Simulation summary

ScAl [No. 221], Hf atom occupying an Al lattice site by DFT (r2SCAN) → Hf Bader charge -0.19 e, local magnetic moment on Hf 0.74 Bohr magnetons, trace of the relaxation volume tensor 12.3 Å^3, d$_{min}$(Hf-Sc) 2.98 Å, d$_{min}$(Hf-Al) 3.23 Å
adsorbate-free Al(111), band of the antisymmetric Si-C stretch of CH3 bonded to Si (mixed with the rock of CH3 bonded to Si; 2 modes per cell) at the reacting site after the step SiMe3(NMe2) → SiMe3* + NMe2*, A$_{cell}$ = 1.1 nm² by DFT (PBEsol) (remark: such values missed their lab check in r2SCAN+rVV10; the product may have lower forms) → intensity-weighted harmonic frequency ΣI_iω_i/ΣI_i 656 1/cm
amorphous ternary oxide containing indium and gallium in a mole ratio of 1 to 1, O atom (bonded to 2 In and 1 Ga at 1.82 to 2.34 Å), pristine, quenched model 6 by r²SCAN with semicore states (remark: such values missed their lab check; a learned potential made the glass) → ¹⁷O NMR quadrupolar coupling parameter C_Q 3.68 MHz
(001) SnF$_4$ surface, reaction Sn(C2H5)2* + F* + Zn(C2H5)2(g) → Sn(C2H5)3* + ZnF(C2H5)(g) at a top Sn atom (originally bonded to 6 F), A = 1.65 nm² per surface cell by RPBE//r²SCAN+rVV10 (remark: not checked against measurements; a state may be metastable) → reaction energy of the ligand's uptake -0.99 eV
bare Pt(111), C atom (in C9H15Pt; bonded to 2 H and C, and to Pt of the surface) of the adsorbed product of the step Pt(MeCp)Me3 → C9H15Pt* + H* (Pt(MeCp)Me3 dissociates at a C-H bond of the ring's methyl), coverage 0.94 per nm² by r²SCAN ΔSCF on r²SCAN+rVV10 geometries (remark: not checked against measurements; the program warned about the relaxation's electronic state; the product may have lower forms) → core-level C 1s binding-energy shift (relative to C bonded to H, 2 C and Pt in gaseous Pt(MeCp)Me3, C-C 1.43 Å, C-Pt 2.33 Å, after adding the adsorbate-free surface's work function) -0.33 eV, initial-state part of the C 1s shift (relative to C bonded to H, 2 C and Pt in gaseous Pt(MeCp)Me3, C-C 1.43 Å, C-Pt 2.33 Å, after adding the adsorbate-free surface's work function) 1.80 eV, final-state (screening) part of the C 1s shift (relative to C bonded to H, 2 C and Pt in gaseous Pt(MeCp)Me3, C-C 1.43 Å, C-Pt 2.33 Å, after adding the adsorbate-free surface's work function) -2.13 eV
o-hafnium oxide [No. 29], complex formed by a C atom occupying an O lattice site and an O vacancy, charge state +3, on 3-fold and 4-fold coordinated O sites, C1 symmetry by HSE06 at r²SCAN's lattice → C-O bond distance at the defect site 1.396 Å
hydroxylated bixbyite In$_2$O$_3$(111) with 3.4 bridging OH/nm², reaction O-H* + Sn(tBu)(NMe2)3 → O-Sn(tBu)(NMe2)2* + HNMe2 (first ligand exchange), lateral cell area of 1.78 nm² by RPBE//r²SCAN+rVV10 (remark: r2SCAN+rVV10 missed its lab check on barriers; the path ends above the lowest product, and the step's own rise may be far lower) → overall barrier height, largest energy difference between any state and a later, higher one, counting desorption 1.34 eV
α-cristobalite SiO2(101) with 4.9 single silanols per nm², loss peak (mostly the symmetric C-H stretch of CH3 bonded to Si) in the infrared difference spectrum (after less before, reacting groups only, field normal to the surface, 20 cm-1 line width) of the step O-SiMe3* + SiCl4 → O-SiCl3* + SiMe3Cl (earlier: SiMe3(NMe2) binds at O-H and loses NMe2 as HNMe2), 1.6 nm² cell by r²SCAN+rVV10 (remark: not checked against measurements; the product may have lower forms) → IR int. loss (normalized per cell, height-matched single line) 2.1 km/mol
the reaction Co(iPr-dad)2* → Co(iPr-dad)* + iPr-dad* on Si-terminated CoSi2(111) precovered with 2.0 N(CH3)2 per nm², 1.49 nm² cell, iPr-dad: 1,4-diisopropyl-1,4-diazabutadiene by r²SCAN+rVV10//rev-vdW-DF2 (remark: the same calculation in rev-vdW-DF2 missed its lab check on clean surfaces' barriers; the barrier may be too high, as the path starts above the reactants' lowest state; DFT didn't follow the whole path; it binds differently on the clean surface) → coverage-induced shift of the transition-state energy from its clean-surface value, both relative to the gas phase 1.61 eV
3C-silicon carbide, Co atom occupying a Si lattice site, 3C polytype, charge -1, spin 2, about D2d symmetry, nucleus: Si with 4 C at 1.85 to 1.89 Å, 3.08 Å from the atom with the most spin, mean of 8 alike by PBEsol on HSE06 geometries (remark: not a gapped ground state in this method) → integrated spin magnetization in the atom's Voronoi volume 0.026 electrons
niobium interstitial in amorphous Ni$_{50}$Ta$_{50}$, largest interstitial voids as initial sites, relaxed, arithmetic mean over sites by DFT (r2SCAN) (remark: not checked against measurements; a learned potential made the glass; other atoms move most in some hops) → saddle-point solution energy of the lowest-barrier hop vs. bulk Nb 2.46 eV
pre-reaction complex of the gas-phase ligand exchange AlHCl$_2$ + BH$_3$ → AlH$_2$Cl + BH$_2$Cl, total electron spin 0 by r²SCAN-D4//ωB97X-D3(BJ) (remark: not checked against measurements) → ΔH(298 K) relative to separated reactants -167.3 kJ mol⁻¹